Task: estimate the HSE06 result for MgSe$_{2}$ [Pnnm] (constrained to the MgTe$_{2}$ lattice).
Answer: calculated smallest direct gap 1.736 eV

Task: estimate the optB88-vdW result for ScGaSe2O6F2 [Pm, #6] (lattice fixed to that of LuScSe2O6F2).
Answer: calculated smallest direct gap 2.764 eV

Task: estimate the mTASK result for YInSe$_{2}$ [R3m].
Answer: calculated smallest direct gap 3.101 eV

Task: estimate the HSE06 result for CsLaSTe [R3m].
Answer: calculated smallest direct gap 2.837 eV

Q: What does HSEsol give for InBN$_{2}$ [P-4m2]?
A: The calculated smallest direct gap is 1.999 eV.

Q: What does LDA+SOC give for PbSc2SnO6 [R3]?
A: The calculated smallest direct gap is 2.225 eV.

Task: estimate the DD-RSH-CAM result for AgGaC$_{4}$N$_{4}$ [P-43m].
Answer: calculated smallest direct gap 9.185 eV

Task: estimate the HISS+SOC result for LaThN$_{2}$I [P2$_{1}$/m] (at 2 GPa).
Answer: calculated smallest direct gap 3.440 eV

Q: What does LAK give for aluminum orthoniobate [I-4m2]?
A: The calculated smallest direct gap is 2.163 eV.

Q: What does HSE06 give for Sc$_{2}$In$_{2}$Ga$_{3}$N$_{7}$ [R3m]?
A: The calculated smallest direct gap is 2.179 eV.

Task: estimate the N12-SX result for SrGeAs2O8 [C2/m].
Answer: calculated smallest direct gap 5.315 eV

Q: What does HSE06 give for NbVO$_{5}$ [Ama2] ((001) biaxial strain, ε = +2.4%)?
A: The calculated smallest direct gap is 3.425 eV.